DFT results

HSE06 gives Ag4SiTe6Ti in Cm a volume per atom of 31 Å^3/atom.
PBEsol gives AlFeMnNb in F-43m a DOS within ~0.2 eV of E_F of 0.920 states/eV per atom, a mean Fermi velocity ⟨v_F⟩ of 2.056 10⁵ m/s, a DOS spin polarization near E_F of -77.21 %, a G_VRH of 113.8 GPa, a Young's modulus E in the Hill approximation of 290.4 GPa and a second-order elastic constant C11 of 352.8 GPa.
r²SCAN+SOC predicts that a (100)-oriented surface of HfInPtRh in I-4m2 (6.3 Å film) has a theoretical band gap E_g of 0.0 eV.
r2SCAN predicts that Ir2S3 in Pbcn has a formation energy per atom of -0.5 eV atom⁻¹. In experiments on Ir2S3 (Pbcn), the formation enthalpy is -56 kcal/mol (298 K).
TASK gives iron substituting for copper in 3R-AlCuO2 (14.3% Fe) a M_tot per cell of 3 μB and a maximum site-projected spin moment of 3.156 μB.
LDA gives a two-dimensional (2D) nanosheet of GeS2Se2Sn in Cm (2 layers) (remark: doubtful) an E_vac − E_VBM of 5.7 eV.
HSE06 predicts that germanium substituting for copper in 2H-CuO2Y in P63/mmc (1 in 8) has a theoretical gap between the highest occupied and lowest unoccupied levels of 0.935 eV, a M_tot per cell of 1 μB and a maximum site-projected spin moment of 0.109 μB.
PET-OMat-S (machine-learned potential) gives SbSc2Se in Pnma a formation energy per atom of -1.3 eV atom⁻¹.